Computed values

According to rev-vdW-DF2, the band of the Si-O stretch of O bonded to C and Si (mixed with the symmetric Si-C stretch of CH3 bonded to Si; one mode per cell) at the reacting site after the step O-H* + SiMe3(OEt) → O-SiMe2(OEt)* + CH4 on α-cristobalite SiO$_2$(101) surface with 4.9 single silanol groups per nm² (simulation cell of 1.6 nm²) (remark: not checked against measurements; the product may have lower forms) has an infrared band strength per cell for out-of-plane polarisation of 12 km/mol.
According to rev-vdW-DF2//r²SCAN+rVV10, the etch step Br2(g) → Br (on 1 Hf and 1 O) + Br (on 2 Hf), with the surface's Hf-O formed, and Hf-O parted (Br2 breaking its Br-Br bond) on bare monoclinic HfO2(001) (1.06 nm² cell) (remark: not checked against measurements; a higher saddle may lie on the way; the saddle covers only a later part of the step; the saddle covers only part of the step; the surface is metastable, as it has a lower form) has a transition-state energy relative to the final state, E$_{TS}$ − E$_{FS}$ of 0.39 eV.
According to HSE06 on r²SCAN geometries, an In atom (bonded to 6 O at 2.10 to 2.34 Å) in amorphous In-Ga-Zn-O (In:Ga:Zn = 3:2:1) (defect-free quenched configuration #4) (remark: such values missed their lab check, which had only other elements; a learned potential made the glass) has a C_Q (e²qQ/h) of ¹¹⁵In of 191 MHz.
At the r²SCAN+rVV10 with HSE06 band edges level, a Te atom occupying a S lattice site in ordered GeSe$_{0.25}$S$_{0.75}$ in P-1 (ordered alloy, Wyckoff position 2i, coordinated by 3 Ge at a mean distance of 2.43 Å, growth conditions minimizing its formation energy, μ_Te = -0.13 eV and μ_S = -0.6 eV referenced to the elemental phases) (remark: not converged with the cell's size; not checked against measurements) shows a defect formation energy at the valence band maximum (q = 0) of 0.30 eV and a formation energy with the Fermi level at midgap of 0.30 eV.
At the DFT-r2SCAN level, β-Ga2O3 (C2/m) with Se on 5.56% of the O sites (3.2×10²¹ cm⁻³) (periodic array of neutral dopants, site beside 3 Ga (1 of them tetrahedral), at the undoped r2SCAN lattice, no spin-orbit coupling) (remark: not checked against measurements) shows an rms electron–defect scattering matrix element of the dopant multiplied by supercell volume Ω, for q = 0.87 Å⁻¹ at 1.74 eV from the conduction band edge of 13 eV Å³.
According to r²SCAN+rVV10, wurtzite BeO doped with 8.33% Zn on the cation sites (σ = 0, Be$_{44}$Zn$_4$O$_{48}$ SQS (one configuration), lowest path found for P reversal of 48 f.u., no constraint on the path) has a V‡ per cation site of 14.69 Å^3, a c/a ratio in the transition-state geometry of 1.653 and a computed band gap (at the transition state) of 6.39 eV.
According to PBEsol on HSE06 geometries, a Ni atom occupying a Zr lattice site in monoclinic ZrO$_2$ (charge +1, spin 1/2, about C1 symmetry, nucleus: Zr with 7 O at 2.04 to 2.26 Å, 4.23 Å from the atom with the most spin) (remark: not checked against measurements; a lower, rearranged state exists) has a ⁹¹Zr quadrupole coupling constant C$_Q$ of -29.6 MHz.
At the DFT-r2SCAN level, BAs (space group F-43m) doped with C to 2.3×10²¹ cm⁻³ (6.25% substitution of As) (neutral dopants in a periodic supercell, undoped r2SCAN lattice parameters, without SOC) (remark: the same calculation in HSE06 missed its lab check) shows a hole optical effective mass of 0.389 m₀ and an unscreened plasma energy ħω_p of 2.85 eV.